{"compound": "La4SeS3Po2", "space_group": "Cm", "method": "HSE06", "remark": "doubtful: it includes the strain energy of another functional's geometry", "mixing energy relative to La2S2Po and La2Se2Po in the P-3m1 structure [meV per atom]": 6.143}